PBEsol predicts that NbSSe (space group P-6m2) (remark: doubtful) has a mean density of states in a window of roughly ±0.4 eV centred on EF of 0.693 states/eV per atom.
BLYP predicts that ScGaN2 (space group P3m1) (-1% isotropic strain within the (11-20) plane) has a strain energy per atom of 1.996 meV per atom and an avg. in-plane stress (+ = tension) of -2.309 GPa.